Simulation summary

reaction Ru(PhEt)(chd)* → Ru(cyclo[CH2CHCHCHCHCH])(PhEt)* + H* on Ru(10-15) precovered with 11.8 H per nm², 1.69 nm² cell, PhEt: ethylbenzene, chd: 1,3-cyclohexadiene
functional: harmonic transition-state theory on optB88-vdW//rev-vdW-DF2
remark: the same calculation in rev-vdW-DF2 missed its lab check on clean surfaces' barriers; an adsorbate's ring lies on the surface, and has nearly left its metal; the barrier may be too low, as DFT didn't follow the whole path; may be too fast, as any rise to the separated fragments isn't counted
log10 of the rate constant of the forward reaction in s⁻¹ at 200 °C: 8.4
log10 of the rate constant of the forward reaction in s⁻¹ at 300 °C: 9.1
log10 of the rate constant of the forward reaction in s⁻¹ at 400 °C: 9.7

reaction Ir(CH2CHCH2)3* + O* → Ir(CH2CHCH2)2(CH2CCH2)* + OH* on Ir(111) precovered with 5.0 O per nm², 1.61 nm² cell
functional: harmonic transition-state theory on optB88-vdW//rev-vdW-DF2
remark: the same calculation in rev-vdW-DF2 missed its lab check on clean surfaces' barriers; may be too fast, as any rise to the separated fragments isn't counted
log10 of the site-normalized forward rate constant in s⁻¹ at unit coverages, 200 °C: 4.4
log10 of the site-normalized forward rate constant in s⁻¹ at unit coverages, 300 °C: 5.9
log10 of the site-normalized forward rate constant in s⁻¹ at unit coverages, 400 °C: 7.0

reaction Mo(C6H6)2* → Mo(cyclo[CCHCHCHCHCH])(C6H6)* + H* on Mo(321) precovered with 10.8 O per nm², 1.67 nm² cell
functional: harmonic transition-state theory on optB88-vdW//rev-vdW-DF2
remark: the same calculation in rev-vdW-DF2 missed its lab check on clean surfaces' barriers; includes a transfer of charge that depends on the cell, and is probably overstated; an adsorbed state may be short-lived; it may split as it lands; may be too fast, as any rise to the separated fragments isn't counted
log10 of the rate constant of the forward reaction in s⁻¹ at 200 °C: 5.0
log10 of the rate constant of the forward reaction in s⁻¹ at 300 °C: 6.3
log10 of the rate constant of the forward reaction in s⁻¹ at 400 °C: 7.2

reaction Rh(hfac)(CO)2* → Rh(CO)2* + hfac* on Rh(211) precovered with 4.5 Si per nm², 1.78 nm² cell, hfac: hexafluoroacetylacetonate
functional: harmonic transition-state theory on RPBE//rev-vdW-DF2
remark: DFT didn't follow the whole path; may be too fast, as any rise to the separated fragments isn't counted
log10 of the rate constant of the forward reaction in s⁻¹ at 200 °C: 9.7
log10 of the rate constant of the forward reaction in s⁻¹ at 300 °C: 10.2
log10 of the rate constant of the forward reaction in s⁻¹ at 400 °C: 10.6
log10 of the reaction probability per incident gas molecule at 300 °C: -5.8